Simulation summary

Ti in P6₃/mmc, diffusion of interstitial Cu by PBEsol on r2SCAN geometries (remark: not checked against measurements; activation energies built on it missed their lab check) → activation energy for migration in three dimensions 0.28 eV
Al, diffusion of Al-site Pt via Al vacancies, path: the lowest for long-range travel by RPBE → migration energy barrier 0.90 eV